Simulation summary

We ran r2SCAN on Rb2H2S (space group C2/c) and found that its Rb-site bond length averaged over the 18 nearest neighbours is 3.551 Å.